DFT results

unsupported c-ZrO₂(111) film (P-43m, 5 cation layers), 2 H₂O adsorbed on each surface per 45 Å² cell by one-shot HSE06 on r²SCAN+rVV10 orbitals and geometries (remark: not checked against measurements; the film left that phase as it relaxed, and what it became depends on the search) → surface excess energy per unit area relative to the parent crystal and gaseous H₂O at 0 K, averaged over both sides 0.205 J m-2, relative energy (references: bulk monoclinic P21/c and free H₂O, 0 K) 184.2 meV per cation
Pca2_1 HfO₂ (111) slab in vacuum (5 cation layers), polar axis ∥ c, 4 O removed and 4 NH put in instead at each surface of a 45 Å² cell by r²SCAN on r²SCAN+rVV10 geometries (remark: not checked against measurements; includes the effect of the field from its faces' net charge) → slab excess energy over the bulk crystal and isolated NH₃ and H₂O at 0 K, divided by the combined area of both faces 3.141 J m-2, E − E_ref (ref.: bulk monoclinic P21/c with isolated NH₃ and H₂O at 0 K) 942.3 meV per cation, formation energy per NH replacing one O of the pristine slab, using NH₃ and producing H₂O (negative if favorable) 1.149 eV
free-standing Hf₀.₅Zr₀.₅O₂ slab (parent phase: non-polar orthorhombic Pbcn, orientation: (110), cation layers: 2), hkl relative to a 5.0 Å × 5.7 Å × 5.2 Å cell, alternating Hf and Zr cation planes, unpassivated by r²SCAN+rVV10 (remark: not checked against measurements; the film left that phase as it relaxed, and what it became depends on the search) → surface excess energy per unit area relative to the parent crystal, averaged over both sides 1.606 J m-2, energy above the bulk monoclinic (P21/c) polymorph 1116.4 meV per cation, absolute difference in E_vac between the top and bottom surfaces 0.00 eV